First-principles data

an N vacancy near the interface of SiO2 on Si3N4 (model 2) (distance to interface 2 = 4.9 Å, in a-Si3N4, Si coordination number 3) was studied in r2SCAN (remark: one site in one model; a metastable level in HSE06; the carrier is trapped on other atoms nearby; its rebonding leaves an atom further out short of a bond; the same calculation in HSE06 missed its lab check), where its +3/+2 CTL referenced to the VBM of amorphous Si3N4 equals 1.01 eV.